orthorhombic Eu₂SiO₄ (europium orthosilicate) [#68] by the learned potential PET-OMATPES, at its own relaxed structure and not DFT's → volume, as a learned potential alone relaxes it 14.14 Å³ per atom, formation energy, as a learned potential alone relaxes it -3.107 eV per atom, energy above rivals, as a learned potential alone relaxes it 63 meV per atom